Calculated properties

RbBiF4 (space group Cmc21)
functional: r2SCAN meta-GGA
minimum energy separation to the next conduction band for states near the CBM: 0.00 eV
minimum energy spacing between the highest and second-highest valence bands near the band edge: 0.55 eV
mean effective mass m* of the heavier charge carrier: 1.61 m₀
average effective mass m* of the heavier charge carrier relative to that of the lighter one: 1.73

LiTiON (space group Pmmn, No. 59)
functional: r2SCAN meta-GGA
minimum energy separation to the next conduction band for states near the CBM: 2.21 eV
minimum energy spacing between the highest and second-highest valence bands near the band edge: 0.95 eV
mean effective mass m* of the heavier charge carrier: 0.39 m₀

α-titanium nitride bromide (space group Pmmn, No. 59)
functional: r2SCAN meta-GGA
minimum energy separation to the next conduction band for states near the CBM: 1.27 eV
minimum energy spacing between the highest and second-highest valence bands near the band edge: 0.15 eV
splitting between the spin-up and spin-down conduction band minima: 0.00 eV
depth of the highest opposite-spin valence state below the valence band maximum: 0.00 eV
average in-plane hole effective mass (r2SCAN): 0.25 m₀

CsPb₂Ta₃O₁₀ (space group Amm2, No. 38)
functional: r2SCAN meta-GGA
minimum energy separation to the next conduction band for states near the CBM: 0.00 eV
minimum energy spacing between the highest and second-highest valence bands near the band edge: 0.17 eV

KSnSeCl (space group Pmn21)
functional: r2SCAN+rVV10
minimum energy separation to the next conduction band for states near the CBM: 0.50 eV
minimum energy spacing between the highest and second-highest valence bands near the band edge: 0.43 eV
splitting between the spin-up and spin-down conduction band minima: 0.00 eV
depth of the highest opposite-spin valence state below the valence band maximum: 0.00 eV
mean effective mass m* of the heavier charge carrier: 0.27 m₀

Tl₂LaI₅ (space group P2₁/m, No. 11)
functional: r2SCAN+rVV10
minimum energy separation to the next conduction band for states near the CBM: 0.00 eV
minimum energy spacing between the highest and second-highest valence bands near the band edge: 0.00 eV
splitting between the spin-up and spin-down conduction band minima: 0.00 eV
depth of the highest opposite-spin valence state below the valence band maximum: 0.00 eV